crystal  system  method  remark  result
amorphous SiO2 with 4.1 OH per nm²  band of the O-H stretch of weakly hydrogen-bonded OH bonded to Hf and Si (one mode per cell) at the reacting site before the step (O)2HfCl2* + H2O → (O)2HfCl(OH)* + HCl (earlier: HfCl4 binds at O-H and loses Cl as HCl, then the grafted group loses Cl as HCl to another O-H), 1.5 nm² cell  r2SCAN+rVV10  one small patch, and a learned potential made the glass  average length of the stretching bonds 0.971 Å; longitudinal Cartesian force constant between the bonded atoms 45.1 eV/Å²; hydrogen-bonded H···Cl separation 2.37 Å
bare Ru(0001)  band of the antisymmetric Ru-C stretch of CH2 bonded to three Ru (mixed with the twist of CH2 bonded to three Ru; the higher in wavenumber of 2 such; one mode per cell) at the reacting site after the step Me* → CH2* + H* (earlier: Me is adsorbed alone), 1.0 nm² cell  rev-vdW-DF2  the product may have lower forms  average length of the stretching bonds 2.074 Å
uncovered (110) face of molybdenum  band of the C-C stretch of CH3 bonded to C (mixed with the rock of CH2 bonded to C and Ru; the higher in wavenumber of 2 such; one mode per cell) at the reacting site after the step Ru(dmbd)(CO)3 → Ru(dmbd)(CO)2* + CO* (dmbd = 2,3-dimethylbutadiene), in-plane cell area of 1.1 nm²  DFT (PBEsol)  the product may have lower forms  average length of the stretching bonds 1.495 Å
amorphous InGaZnO₄ with 6.9 OH/nm²  band of the symmetric C-H stretch of CH3 bonded to C (2 modes per cell) at the reacting site before the step O-H* + O-SiH2(NEt2)* → (O)2SiH2* + HNEt2 (earlier: SiH2(NEt2)2 binds at O-H and loses NEt2 as HNEt2), in-plane cell area of 1.2 nm²  DFT (PBEsol)  one small patch, and a learned potential made the glass  average length of the stretching bonds 1.103 Å
clean β-Ga₂O₃(010) surface  band of the Hf-O stretch of O bonded to two Ga and Hf (mixed with the Ga-O stretch of O bonded to two Ga and Hf; skeletal bend at Ga bonded to five O; one mode per cell) at the reacting site after the step HfCl4 → HfCl3* + Cl*, in-plane cell area of 1.4 nm²  rev-vdW-DF2  other bonds also changed, which the equation doesn't show; the product may have lower forms  average length of the stretching bonds 2.024 Å
Si(100)-(2×1), with one H on each dimer atom  band of the antisymmetric Mo-Cl stretch of Cl bonded to Mo (mixed with the motion of the slab's own bonds; 2 modes per cell) at the reacting site after the step Si-H* + MoOCl4 → Si-MoOCl3* + HCl, 1.2 nm² cell  r2SCAN+rVV10  the product may have lower forms  average length of the stretching bonds 2.310 Å; longitudinal Cartesian force constant between the bonded atoms 9.6 eV/Å²
Ir(111) surface with a (2×2) overlayer of O in fcc hollows at 0.25 ML coverage  band of the antisymmetric Ru-C stretch of CH bonded to two C and Ru (mixed with the symmetric Ir-C stretch of CH bonded to two C and Ir; skeletal bend at CH bonded to two C and Ru; 2 modes per cell) at the reacting site after the step RuCp2 → Ru(C5H5)* + C5H5*, in-plane cell area of 1.0 nm²  r2SCAN+rVV10  the product may have lower forms  average length of the stretching bonds 2.192 Å; longitudinal Cartesian force constant between the bonded atoms 5.4 eV/Å²; weight of the assigned motion in the band 35 %
β-Si3N4(0001) with 6.0 NH2 and 6.0 NH per nm²  band of the N-H stretch of weakly hydrogen-bonded NH bonded to two Si (one mode per cell) at the reacting site after the step N-H* + Hf(OMe)4 → N-Hf(OMe)3* + MeOH, 1.5 nm² cell  rev-vdW-DF2  the product may have lower forms  average length of the stretching bonds 1.025 Å
hydroxylated α-Al2O3(1-102), with 4.1 terminal OH and 4.1 bridging OH per nm²  band of the O-H stretch of OH bonded to Al (one mode per cell) at the reacting site after the step O-H* + HfCl4 → O-HfCl3* + HCl, 1.2 nm² cell  r2SCAN+rVV10  the product may have lower forms  average length of the stretching bonds 0.957 Å; longitudinal Cartesian force constant between the bonded atoms 51.5 eV/Å²
NH₂/H-terminated AlN(101̄0) (one NH₂ on each surface Al, one H on each surface N)  band of the N-H stretch of NH bonded to Al and Hf (one mode per cell) at the reacting site after the step N-H* + N-Hf(NH2)3* → (N)2Hf(NH2)2* + NH3 (earlier: HfCl4 binds at N-H and loses Cl as HCl, then NH3 replaces the grafted group's Cl with NH2, releasing HCl (three times)), in-plane cell area of 0.9 nm²  rev-vdW-DF2  the product may have lower forms  average length of the stretching bonds 1.022 Å
hydroxylated monoclinic ZrO2(-111), with 4.5 bridging OH per nm²  band of the Zr-O stretch of O bonded to Hf and Zr (mixed with the antisymmetric Zr-O stretch of O bonded to Hf and three Zr; one mode per cell) at the reacting site before the step O-H* + O-HfCl3* → (O)2HfCl2* + HCl (earlier: HfCl4 binds at O-H and loses Cl as HCl), 1.3 nm² cell  r2SCAN+rVV10  -  average length of the stretching bonds 2.011 Å; longitudinal Cartesian force constant between the bonded atoms 10.9 eV/Å²
uncovered (0001) face of cobalt  band of the C-C stretch of CH bonded to two C (the 2nd highest in wavenumber of 4 such; one mode per cell) at the reacting site after the step aniline → NHPh* + H* (aniline dissociates at a bond to H), in-plane cell area of 0.8 nm²  DFT (PBEsol)  the product may have lower forms  average length of the stretching bonds 1.445 Å
GaAs(110), with one OH on each top Ga and one H on each top As  band of the symmetric C-H stretch of CH3 bonded to Si (3 modes per cell) at the reacting site after the step O-H* + SiMe3(NMe2) → O-SiMe3* + HNMe2, 1.4 nm² cell  rev-vdW-DF2  the product may have lower forms  average length of the stretching bonds 1.104 Å
uncovered (110) face of tungsten  band of the C-C stretch of CH bonded to two C and Ru (mixed with the bend of CH bonded to two C and Ru; the higher in wavenumber of 2 such; 2 modes per cell) at the reacting site after the step RuCp2 → Ru(C5H5)* + C5H5*, in-plane cell area of 1.1 nm²  r2SCAN+rVV10  the product may have lower forms  average length of the stretching bonds 1.423 Å; longitudinal Cartesian force constant between the bonded atoms 28.0 eV/Å²; weight of the assigned motion in the band 78 %
hydroxylated m-HfO₂(001) (7.6 μ-OH per nm²)  band of the O-H stretch of OH bonded to three Hf (one mode per cell) at the reacting site before the step O-H* + O-HfCl3* → (O)2HfCl2* + HCl (earlier: HfCl4 binds at O-H and loses Cl as HCl; one surface proton had also moved), in-plane cell area of 1.1 nm²  rev-vdW-DF2  -  average length of the stretching bonds 0.978 Å
Ge(111):H with one H on every atop site  band of the Mo-Cl stretch of Cl bonded to Mo (mixed with the skeletal bend at Mo bonded to Cl, Ge and two O; one mode per cell) at the reacting site after the step Ge-H* + MoO2Cl2 → Ge-MoO2Cl* + HCl, in-plane cell area of 1.2 nm²  r2SCAN+rVV10  the product may have lower forms  average length of the stretching bonds 2.259 Å; longitudinal Cartesian force constant between the bonded atoms 16.0 eV/Å²